DFT results

C on Si's site near the interface of nitrided SiO2 on the polar faces of 4H-SiC (5.8 Å into the 4H-SiC from interface 1, the Si face, (0001), of 4H-SiC against nitrided SiO2, at a site bonded to 4 C) was studied in HSE06 (remark: one site in one model; shallow levels aren't counted), where its energetically favoured defect charge q throughout the energy gap of 4H-SiC equals 0.00 e.